{"formula": "monoclinic TiSi₂O₆", "sg": "C2/c, no. 15", "xc": "DD-r2SCANH", "calculated band gap [eV]": 6.76}
{"formula": "Ag4Zn7In4SnTe16", "sg": "I-4", "case": "start: HSE06", "xc": "GW (G₀W₀@HSE06)", "calculated band gap [eV]": 0.74}
{"formula": "rock-salt BaO", "sg": "Fm-3m", "xc": "r2SCAN0", "calculated band gap [eV]": 4.23, "measured": "band gap = 4.0 eV (rocksalt)"}
{"formula": "triclinic NaCa₂GeO₄F", "sg": "P1, no. 1", "xc": "HSE06", "calculated band gap [eV]": 5.22}
{"formula": "wurtzite ZnS", "xc": "G0W0 with spin-orbit coupling", "calculated band gap [eV]": 3.75, "measured": "band gap = 3.91 eV (2H, 2 K, gap at Gamma)"}
{"formula": "monoclinic Lu₁₅InO₁₆Se₈", "sg": "Cm, no. 8", "xc": "r2SCANh", "calculated band gap [eV]": 2.48}
{"formula": "Na2W3O9", "sg": "P-3m1", "xc": "r2SCAN", "calculated band gap [eV]": 0.00}
{"formula": "In36TcTe18Se17", "sg": "P3m1", "xc": "r2SCAN+rVV10", "calculated band gap [eV]": 0.46}